Computed values

Sc2InN (R-3m) by r²SCAN (remark: without LO-TO splitting) -> top zone-centre optical mode 457 1/cm